Calculated properties

Within r2SCAN, Sc2Ir3Al [Cmmm] is found to have a density of 12.41 g/cm³, an energy above competing phases of 29 meV/atom, a cohesive energy of 6.58 eV/atom and a states at Fermi level of 0.08 per eV per atom.